| compound | symmetry | system | theory | result |
|---|---|---|---|---|
| NbSmSi (001) surface | No. 129 | slab: large | the study of adsorption in HSE06 (starting from r²SCAN's structures) | oxygen adsorption energy calculated with the HSE06 hybrid functional -1.434 eV |
| Zn3Se2S | Cc | - | QSGW with the vertex | QP energy gap at the vertex-corrected QSGW level 3.23 eV; lowest direct QP bandgap (QSGW incl. vertex correction) 3.23 eV |
| AlB15As8P8 | C2 | (201) surface | r2SCAN | specific surface energy 1.56 J m⁻² |
| Ca25Mg7O32 | Fmmm | - | r²SCAN0 | mean atomic volume 12.7 Å3/atom |
| Pr2Ti3O8I2 | Pbcn | - | r2SCAN | heat of formation -3.08 eV atom⁻¹ |
| Bi2SeS2 | No. 166 | - | r2SCAN | D_calc 6.57 g cm⁻³; crystal binding energy relative to isolated atoms 2.98 eV atom⁻¹ |
| SiB3 | No. 74 | - | r2SCAN | bulk modulus B 163 GPa |
| Ti5Ru6Al | Immm | - | r2SCAN | bulk modulus B 230 GPa |
| CdTi(BO3)2 | R-3 | - | DD-r²SCANH with spin-orbit coupling | E_g^dir − E_g (DD-r2SCANH) 0.12 eV |
| CuZr4P (201) surface | No. 124 | - | r2SCAN | specific surface energy 1.92 J m⁻² |
| Ta7AgBa8O16N8 (100) surface | No. 99 | - | r2SCAN | work function φ 5.51 eV |
| MgSb2Te4 | No. 166 | - | r2SCAN | heat of formation -0.37 eV atom⁻¹ |
| Cd9Cu2La | No. 141 | - | r2SCAN | bulk modulus B 74 GPa |
| ordered CdTe0.2S0.8 (312) surface | No. 82 | - | r2SCAN | specific surface energy 0.41 J m⁻² |
| NbPd23Sr8O32 (100) surface | No. 44 | - | r2SCAN | work function φ 3.44 eV |
| Zn4Pt17Sb2Cl | No. 99 | NSP calculation | r2SCAN | heat of formation -0.23 eV atom⁻¹ |